When InAl5P2As4 (space group P3m1) (-1.5% biaxial strain in the (0001) plane) is calculated with HLE17, the reciprocal of the direction-averaged inverse hole effective mass is 0.334 m₀ and the median photon energy of the optical transitions is 5.157 eV.